DFT results

| Compound | Space group | System | Method | Remark | Result |
|---|---|---|---|---|---|
| Ho$_3$Pt | Pnma | (100)-oriented surface, Ho-terminated, with Pt beneath | r2SCAN | - | vacuum work function 3.23 eV |
| silicon pyrophosphate (SiP$_2$O$_7$) | P6$_3$/m | C replacing O (CO), atomic position 12i: 0.06, 0.33, 0.09 | r2SCAN with HSE06 band edges | - | unpaired-spin count for q = +2 0.00; unpaired-spin count for q = +1 1; unpaired-spin count for q = 0 0.00; unpaired-spin count for q = -1 1; unpaired-spin count for q = -2 0.00 |
| lanthanum vanadate (LaVO$_4$) | P2$_1$/c | interstitial O (O$_\text{i}$) | r2SCAN with HSE06 band edges | further charges may be stable | unpaired-spin count for q = +2 0.00; unpaired-spin count for q = +1 1; unpaired-spin count for q = 0 0.00; unpaired-spin count for q = -2 0.00 |
| MgHg$_4$S$_5$ | I$\bar{4}$m2 | (001)-oriented surface, terminated by a half-occupied layer of Hg, with S, Hg, S, Hg, S and Hg beneath, from the bulk band edges | r2SCAN+rVV10 | - | electron affinity 5.29 eV |